Simulation summary

* Nd2MgTiO6 in P21/c: r2SCAN rms displacement at 298 K (Nd, a) 0.071 Å, rms displacement at 298 K (Nd, b) 0.070 Å, rms displacement at 298 K (Nd, c) 0.068 Å, rms displacement at 298 K (Mg, a) 0.067 Å, rms displacement at 298 K (Mg, b) 0.067 Å, rms displacement at 298 K (Mg, c) 0.064 Å
* Er2Si2O7 in P21/c: r2SCAN rms displacement at 298 K (O, a) 0.088 Å, rms displacement at 298 K (O, b) 0.087 Å, rms displacement at 298 K (O, c) 0.090 Å
* K₂PtS₂ in Immm: r2SCAN rms displacement at 298 K (S, a) 0.090 Å, rms displacement at 298 K (S, b) 0.096 Å, rms displacement at 298 K (S, c) 0.131 Å
* Tl₂Au₄S₃ in Pmmn: r2SCAN rms displacement at 298 K (S, a) 0.177 Å, rms displacement at 298 K (S, b) 0.144 Å, rms displacement at 298 K (S, c) 0.143 Å
* SrMg₂(PO₄)₂ in P-3: r2SCAN rms displacement at 298 K (O, c) 0.120 Å, rms displacement at 298 K (O, perpendicular to c) 0.124 Å
* Na₂Cr₂TiS₆ in C2/m: r2SCAN rms displacement at 298 K (Ti, a) 0.111 Å, rms displacement at 298 K (Ti, b) 0.110 Å, rms displacement at 298 K (Ti, c) 0.108 Å, rms displacement at 298 K (S, a) 0.087 Å, rms displacement at 298 K (S, b) 0.088 Å, rms displacement at 298 K (S, c) 0.097 Å
* AgZn₂InTe₄ in I-42m: r2SCAN+rVV10 rms displacement at 298 K (Te, c) 0.118 Å, rms displacement at 298 K (Te, perpendicular to c) 0.117 Å
* ZrGeSe3S in Cmc21: r2SCAN+rVV10 rms displacement at 298 K (Se, a) 0.092 Å, rms displacement at 298 K (Se, b) 0.105 Å, rms displacement at 298 K (Se, c) 0.110 Å, rms displacement at 298 K (S, a) 0.104 Å, rms displacement at 298 K (S, b) 0.126 Å, rms displacement at 298 K (S, c) 0.103 Å
* CsFeMo₂O₈ in P-3: r2SCAN+U rms displacement at 298 K (Cs, c) 0.144 Å, rms displacement at 298 K (Cs, perpendicular to c) 0.154 Å, rms displacement at 298 K (Fe, c) 0.144 Å, rms displacement at 298 K (Fe, perpendicular to c) 0.090 Å, rms displacement at 298 K (Mo, c) 0.129 Å, rms displacement at 298 K (Mo, perpendicular to c) 0.097 Å
* Gd3WO6(BO3) in P63: r2SCAN rms displacement at 298 K (O, c) 0.084 Å, rms displacement at 298 K (O, perpendicular to c) 0.085 Å
* Rb2MoO2S2 in C2/c: r2SCAN+rVV10 rms displacement at 298 K (Rb, a) 0.163 Å, rms displacement at 298 K (Rb, b) 0.151 Å, rms displacement at 298 K (Rb, c) 0.160 Å, rms displacement at 298 K (Mo, a) 0.142 Å, rms displacement at 298 K (Mo, b) 0.119 Å, rms displacement at 298 K (Mo, c) 0.134 Å
* La₄MgSi₃O₁₃ in P6₃: r2SCAN rms displacement at 298 K (La, c) 0.068 Å, rms displacement at 298 K (La, perpendicular to c) 0.073 Å, rms displacement at 298 K (Mg, c) 0.080 Å, rms displacement at 298 K (Mg, perpendicular to c) 0.093 Å, rms displacement at 298 K (Si, c) 0.070 Å, rms displacement at 298 K (Si, perpendicular to c) 0.066 Å